Simulation summary

Formula	Space group	System	Functional	Remark	Energy relative to the P63mc (form 1) structure [meV/atom]
6H-silicon carbide	-	P63mc configuration 2 prior to optimization	r²SCAN	doubtful: it includes the strain energy of another functional's geometry	-0.29
zinc-blende ZnS	-	-	DFT-LDA	doubtful: it includes the strain energy of another functional's geometry	-1.80
HgS (mercury sulfide)	P63mc	P63mc configuration 2 prior to optimization	r²SCAN	-	-0.15
wurtzite zinc telluride	P63mc	starting prototype: wurtzite	SevenNet-l3i5 (machine-learned potential)	-	7.96